Computed values

[HSE06 ΔSCF on r2SCAN geometries] monoclinic hafnium oxide [P2_1/c, No. 14], Zr on the Hf site next to Zr on the Hf site, charge 0, atom: Zr with 7 O at 2.05 to 2.26 Å, part of the defect (remark: such values missed their lab check, which had only other elements): Zr 3d binding energy minus that of zirconium substituting for hafnium in charge state 0 = 0.00 eV
[r2SCAN+rVV10] GeO2 glass, reaction Ge-O + CH3OH → Ge-OCH3 + H-O of one molecule with one Ge-O bond, at one 1.76 Å bond picked as typical, with the attacked Ge bonded to 4 O, and the leaving O to 2 Ge at an angle of 116° to the bond, before the molecule comes (remark: a learned potential made the glass): partial charge of the attacked germanium from Bader analysis = 2.49 e, partial charge (Bader) on the leaving O = -1.23 e
[r2SCAN meta-GGA] non-crystalline In–Ga–Zn oxide with [In]:[Ga]:[Zn] = 1:1:2, In atom (bonded to 5 O at 2.07 to 2.33 Å), defect-free, quenched sample 7 (remark: such values missed their lab check, which had only other elements; a learned potential made the glass): ¹¹⁵In nuclear quadrupole coupling constant (C_Q) = 146 MHz, EFG asymmetry parameter η = 0.57
[LAK on r2SCAN geometries] non-crystalline In-Zn oxide of metal composition In:Zn = 1:3, O atom (bonded to 3 In; 3.70 Å from the defect) at interstitial H (charge -1; as a hydroxyl; nearest metals In at 2.4 Å, In at 2.5 Å, Zn at 2.6 Å, Zn at 2.8 Å and In at 3.0 Å) (remark: such values missed their lab check; a learned potential made the glass; it may ionize in a larger cell; metals trap two of the electrons, and in HSE06 such forms are almost never as stable as charge +1): C_Q (e²qQ/h) of ¹⁷O = 3.52 MHz
[r2SCAN meta-GGA] heavily phosphorus-doped In2O3 (Ia-3) with 6.25% indium-site substitution (1.9×10²¹ cm⁻³), periodic array of neutral dopants, site beside 6 O, at the undoped r2SCAN lattice, site symmetry 2, no spin-orbit coupling (remark: not checked against measurements; the host is distorted throughout the cell): calculated ⟨E⟩ − Ev of the impurity band in the bandgap = 0.28 eV, calculated offset from the valence band maximum to the bottom of the in-gap dopant band = 0.05 eV, calculated upper limit of the impurity-induced band of gap states above the valence band maximum (VBM) = 0.55 eV, degree of filling of the impurity band in the forbidden gap = 100 %, weight of the in-gap impurity states on the P site = 0.0 %, fraction of the in-gap impurity band localized on the nearest neighbors of P = 44 %
[rev-vdW-DF2] transition state for H diffusion into Si-terminated Mo3Si(110), the most weakly bound atom of an adsorbed layer of 10.3 H atoms/nm² (7 per cell), with the others left on the surface, between its most stable site on the surface and that up to 2.15 Å deep: maximum displacement of a substrate atom due to all H atoms in the supercell = 0.30 angstrom, lattice distortion energy of the host per cell, induced by all H atoms together = 0.92 eV
[DD-RSH-CAM] galena (PbS) [Fm-3m], I on S's site: closest iodine–lead distance, charge state +1 = 3.21 angstrom, Δr(I) from the lattice site, q = +1 = 0.01 angstrom
[r2SCAN meta-GGA] IGZO [P2/m, No. 10], Si on the Ga site next to N on the O site, with its cations ordered, on the O site with 2 Ga + 2 Zn neighbours at a mean 2.03 Å, net spin 1 μB at charge +1 and 0 μB at charge 0 (remark: such values missed their lab check): Franck–Condon relaxation energy in charge state +1 after a vertical transition from charge state 0 = 0.80 eV, Huang-Rhys parameter for charge state +1, from the relaxed geometry of charge state 0 = 30, ħω_eff, charge state q = +1, along the +1/0 configuration coordinate = 20 meV, Franck–Condon relaxation energy in charge state 0 after a vertical transition from charge state +1 = 1.08 eV, Huang-Rhys parameter for charge state 0, from the relaxed geometry of charge state +1 = 41, ħω_eff, charge state q = 0, along the +1/0 configuration coordinate = 22 meV
[LDA on r2SCAN+rVV10 geometries] TiN/Al0.86B0.14N/TiN stack in short circuit ((0001)-oriented wurtzite film, N-terminated (111) electrodes), 8 cation planes thick, ordered alloy with zigzag chains of the rarer cation, rock-salt TiN strained to fit the film, single domain (remark: not checked against measurements; an electrode reconstructed; an interface reacted): electric field in the film perpendicular to the interfaces (positive in the polarisation direction) = -0.3 MV/cm
[r2SCAN+rVV10] a (001) superlattice of perovskite SrTiO3 and SrHfO3, 1 and 3 cation planes in turn, stress-free, space group Pc, pseudocubic axes a ≤ b (remark: this method missed its lab check; the cell is polar, so this may be a frozen ferroelectric's response; omits the quantum motion that keeps real SrTiO3 non-polar): soft-mode frequency along the a axis = 270 cm-1, wavenumber of the soft transverse optical phonon polarised along b = 270 cm-1, frequency of the soft mode polarized along c = 98 cm-1, a-axis soft-mode contribution normalized to the a-axis ionic dielectric constant = 0.09, soft-mode fraction of the ionic dielectric constant along b = 0.09, ratio of the soft-mode dielectric strength to the ionic permittivity along c = 0.11
[r2SCAN+rVV10] bare α-Al2O3(0001), Cl atom (bonded to Al of the surface) of reacted SiMe2Cl2 (split into C2H6ClSi (on O) and Cl (on Al)), coverage 0.73 per nm² (remark: other products may be lower): chlorine–aluminum bond distance to the surface = 2.15 angstrom, vertical offset Δz from the highest non-H atom of the pre-adsorption surface = 2.6 angstrom
[rev-vdW-DF2] Al(C2H5)3 on Al/Sc-terminated Al3Sc(111) with 5.2 preadsorbed I atoms/nm², 1.16 nm² cell (remark: this method missed its lab check on clean surfaces; it binds differently on the clean surface): change in E_ads with respect to the pristine surface (positive = less strongly bound) = 0.71 eV
[r2SCAN meta-GGA] W substituting for Ni at the Σ5 (210)[001] symmetric tilt grain boundary in fluorite NiSi2, substituting on the most compressed Ni site, one solute atom per 1.30 nm² (remark: not checked against measurements): segregation energy E_seg (zero: solute substituting in bulk NiSi2, negative: bound) = 0.69 eV
[binary-encounter-Bethe (BEB) theory on G0W0 levels//ωB97X-D3(BJ)] gaseous Rh(allyl)(CO)2, name: (allyl)dicarbonylrhodium (remark: not checked against measurements): Maxwellian electron-impact ionization rate coefficient at Te = 2 eV = 9e-16 m³/s, Maxwellian electron-impact ionization rate coefficient at Te = 3 eV = 5.7e-15 m³/s, Maxwellian electron-impact ionization rate coefficient at Te = 5 eV = 3.1e-14 m³/s, Maxwellian electron-impact ionization rate coefficient at Te = 10 eV = 1.5e-13 m³/s
[r2SCAN+rVV10] an antiparallel bilayer of H-WTe2 on ZrS2 sliding from AbC AcA to AbC BaB stacking, sites lettered from the bottom, anions in capitals, strained to a common lattice (remark: not checked against measurements; rough, as the gap is nearly or fully closed): peak interlayer shear stress (out of AbC AcA stacking) = 523 MPa
[PBE0-D3(BJ)//ωB97X-D3(BJ)] gas-phase dissociative electron attachment e⁻ + MnCp(CO)(NH3) → Mn(CO)(NH3) + Cp⁻ (remark: not checked against measurements; a ground state's spin is unsure): thermodynamic energy threshold E_thr at 0 K = 1.55 eV
[HSE06 on r2SCAN geometries] non-crystalline In-Zn oxide of metal composition In:Zn = 2:1, O atom (bonded to 3 In at 2.05 to 2.08 Å), defect-free, quenched sample 8 (remark: such values missed their lab check; a learned potential made the glass): C_Q (e²qQ/h) of ¹⁷O = 6.25 MHz
[r2SCAN ΔSCF on r2SCAN+rVV10 geometries] zinc-blende ZnS(110) with a monolayer of H2S (one per top-layer Zn) that is one-third dissociated to SH and H, surface Zn atom (bonded to 3 S, and to Cl of the adsorbate; 2.1 Å below the adsorbate-free surface's top heavy atom) beside reacted HfCl4 (turned into Cl4H2HfS (with H2S from the slab, on S and Zn)), coverage 0.82 per nm² (remark: its lab check passed, but had no case like this; the surface is metastable, as it has a lower form; other products may be lower): binding energy offset of the zinc 2p3/2 photoemission peak from the substrate's own peak = 0.05 eV, initial-state part of BE(Zn 2p3/2) − BE(substrate Zn 2p3/2) = -0.15 eV, final-state relaxation term in BE(Zn 2p3/2) − BE(substrate Zn 2p3/2) = 0.20 eV
[PBEsol on r2SCAN geometries] tantalum carbide [Fm-3m, No. 225], Y on the Ta site (remark: not checked against measurements): solution energy of Y relative to bulk Y and bulk Ta = 0.69 eV
[harmonic transition-state theory on rev-vdW-DF2] the reaction Ru(acac)2(CO)2* + H* → Ru(acac)(CO)2* + Hacac* on Al/Ru-terminated RuAl(110), Hacac: acetylacetone (enol), acac: acetylacetonate (remark: this method missed its lab check on barriers; the saddle is only one stage's, and another may be higher; DFT didn't follow the whole path): log10 of the forward reaction rate per site in s⁻¹ at unit coverages and 200 °C = -10.6, log10 of the forward reaction rate per site in s⁻¹ at unit coverages and 300 °C = -6.2, log10 of the forward reaction rate per site in s⁻¹ at unit coverages and 400 °C = -3.1, log₁₀(k_−1/s⁻¹), reverse step, per site with θ = 1 for each reacting adsorbate, T = 300 °C = -12.6
[r2SCAN meta-GGA] carbon [Fd-3m, No. 227], substitutional Rh atom, net spin 0 μB at charge +1 and 1 μB at charge 0: ΔQ (+1/0) = 1.37 amu^½ Å, max. atomic displacement, +1/0 = 0.13 angstrom
[r2SCAN molecular dynamics] pristine ruthenium (0001) surface, one impact of a neutral 35 eV Ar atom, incident along the normal, on a line that passes 0.77 Å from Ru at the top and 1.30 Å from Ru 2.0 Å below the top, slab at 0 K, depths below the host's highest atom, negative above it (remark: one trajectory, not a mean): projectile KE after 29.5 fs = 10.40 eV, projectile KE after 38.6 fs = 9.34 eV, projectile KE after 56.1 fs = 13.95 eV, projectile KE after 64 fs = 14.56 eV, projectile KE after 71.7 fs = 14.77 eV, projectile KE after 87.1 fs = 14.81 eV
[DFT (PBEsol)] Co_4 on fully CH3-terminated Si(111) (one CH3 on each top Si atom), lowest form found, unreacted with the surface (remark: the same calculation in r2SCAN+rVV10 missed its lab check; may include a change of the surface itself; an atom lies within the surface; the lowest form lies wholly beneath the top layer; a cluster reacted with the surface in this method; its magnetic state differs between methods; the flat form isn't level): binding energy per atom relative to isolated adatoms (positive = bound) = 0.69 eV, reaction energy for cluster(N) → cluster(N−1) + isolated adatom, all adsorbed = 1.33 eV, energy per atom relative to the bulk metal = 0.49 eV, per-atom atomisation energy of the adsorbed cluster into gas-phase atoms, leaving the clean slab = 5.33 eV, reaction energy for dissociation into adsorbed fragments of 2 and 2 atoms = 1.84 eV
[r2SCAN+rVV10] pristine W(110) slab, band of the symmetric W-O stretch of O bonded to C and two W (mixed with the Mo-C stretch of C bonded to Mo and O; 2 modes per cell) at the reacting site after the step Mo(CO)6 → Mo(CO)5* + CO*, 1.1 nm² cell (remark: the product may have lower forms): average bond length for the stretching mode = 2.127 angstrom, Cartesian harmonic force constant k coupling the two atoms along their bond = 8.3 eV/Å², weight of the assigned motion in the band = 28 %